{"formula": "uncharged aqueous species [B(C₄H₄O₆)(OH)]", "case": "trigonal planar, singlet, ligand bound by 2 alcohol O, protonated at carboxyl O ×2; ligand, in any protonation state: L-tartrate", "xc": "B3LYP-D4/C-PCM with 12 explicit outer waters", "mean bond length from B to the ligand's alcohol O [Å]": 1.386, "average B–OH bond length [angstrom]": 1.342, "number of hydrogen bonds donated to outer-sphere water molecules": 3, "number of H-bonds accepted from outer-shell waters": 6}